Compound, Space group, Case, Theory, Remark, Surface energy [J/m2]
TaGe (001), "P2₁3, #198", d_slab = 12.7 Å, SevenNet-l3i5 (machine-learned potential), -, 1.53
Au₂Pd₃Sn₂ (001), "C2/m, #12", d_slab = 13.1 Å, HSE06, doubtful: it includes the strain energy of another functional's geometry, 0.87
AgSn (100), "I4/m, #87", d_slab = 5.3 Å, HSE06, doubtful: it includes the strain energy of another functional's geometry, 0.51
Mn₂Fe₃Ni₂ (100), "C2/m, #12", d_slab = 9.9 Å, HSE06, not the ground state; doubtful: it includes the strain energy of another functional's geometry, 1.43
CsNaTe, P4/nmm, "(100) surface, 7.9 Å film", PBEsol, -, 0.30
ordered CdSe₀.₅Te₀.₅ (010), "Pmc2₁, #26", d_slab = 7.7 Å, HSE06, -, 0.22
BaMgZn₂Ga₂ (11-20), "P-3m1, #164", d_slab = 6.6 Å, rev-vdW-DF2, doubtful: it includes the strain energy of another functional's geometry, 0.77
FePtCu₂ (110), "P4mm, #99", d_slab = 9.5 Å, HSE06, doubtful: it includes the strain energy of another functional's geometry, 1.68
MnRh₃Pt (010), "P2₁/m, #11", d_slab = 7.6 Å, PBEsol, not the ground state, 2.62
ZrTiPt2Si2, R3m, "(11-20) surface, 6.3 Å film", r²SCAN+SOC, doubtful: it includes the strain energy of another functional's geometry, 2.18
Ca₂PF (010), "Pmmn, #59", d_slab = 10.6 Å, TPSS, doubtful: it includes the strain energy of another functional's geometry, 0.80
CoAgAl2, P-3m1, "(10-10) surface, 9.8 Å film", PET-OMat-S (machine-learned potential), -, 0.84
CoCu₂Al₄ (11-20), "R-3m, #166", d_slab = 6.9 Å, SevenNet-0 (machine-learned potential), -, 1.26
Sr₃ZnIn (010), "Cmcm, #63", d_slab = 10.8 Å, rev-vdW-DF2, doubtful: it includes the strain energy of another functional's geometry, 0.40
Sc₃ZnAl₂ (110), "P4/mmm, #123", d_slab = 4.6 Å, PET-OMat-S (machine-learned potential), "doubtful: the cells may differ in a second way, such as a distortion that only some of them made, so their differences needn't come from the stated change", 1.20
SrCaNCl (11-20), "R3m, #160", d_slab = 11.2 Å, HSE06, -, 0.84
YZnRhGe2, I-4m2, "(100) surface, 6.0 Å film", SevenNet-0 (machine-learned potential), -, 0.85
HgZn₄SeTe₄ (010), "Cm, #8", d_slab = 8.6 Å, PBEsol, -, 0.28
Ta₂AuAl (110), "P4/mmm, #123", d_slab = 8.1 Å, HSE06, doubtful: it includes the strain energy of another functional's geometry, 2.17
Zr₃TaSi₂ (110), "Fmm2, #42", d_slab = 6.8 Å, HSE06, doubtful: it includes the strain energy of another functional's geometry, 2.44
BaMgBiH (101), "P4/nmm, #129", d_slab = 8.4 Å, PET-OMAD-S (machine-learned potential), -, 0.55
Ta₃Mo₃C₄ (110), "P4mm, #99", d_slab = 4.4 Å, PBEsol, -, 1.99
ScNb₂B₄ (010), "Immm, #71", d_slab = 6.7 Å, PET-OMAD-S (machine-learned potential), -, 3.55
YAg₂Al₂ (110), "P4/nmm, #129", d_slab = 8.5 Å, LDA, doubtful: it includes the strain energy of another functional's geometry, 1.45